First-principles data

Cu at the (11-21)[1-100] symmetric tilt grain boundary in hcp Ru, substituting for Ru 3.2 Å from the boundary plane, one solute atom per 0.84 nm² by r²SCAN (remark: this method missed its lab check) => energy of the segregated solute minus that of the solute on a substitutional site in bulk Ru -0.16 eV